DFT results

Crystal	System	Method	Remark	Zinc-67 quadrupolar coupling C_Q [MHz]	Quadrupolar asymmetry
amorphous InGaZnO4 (cooled at 270 K/ps)	Zn atom (bonded to 5 O; 3.86 Å from the defect) at an O vacancy (charge +2; the missing O was bonded to 2 In and 1 Zn; nearest metals Zn at 2.0 Å, In at 2.0 Å, In at 2.6 Å, Ga at 3.1 Å and Ga at 3.2 Å)	r2SCAN meta-GGA	such values missed their lab check; a learned potential made the glass	30.7	0.77